| Crystal | Space group | Theory | Remark | Bulk modulus [GPa] |
|---|---|---|---|---|
| Co3Pd8 | C2/m | EAM (force field) | - | 200 |
| HfTi3C3Si | R3m | MACE-MPA-0 (machine-learned potential) | - | 185 |
| MgZn3Te4 | P-4m2 | PET-OMat-S (machine-learned potential) | - | 40 |
| PdHgIn4 | Imma | PET-MAD-S 1.6 (machine-learned potential) | - | 60 |
| AgCd2AlTe4 | I-42m | LDA | - | 51 |
| B4P3Bi | I-42m | PET-OMAD-S (machine-learned potential) | - | 140 |
| HgCd3S4 | R3m | r2SCAN | - | 61 |
| V4Nb3 | R-3m | MACE-MPA-0 (machine-learned potential) | doubtful: it relaxed to a cell whose proportions differ from the given one's by over 8% | 160 |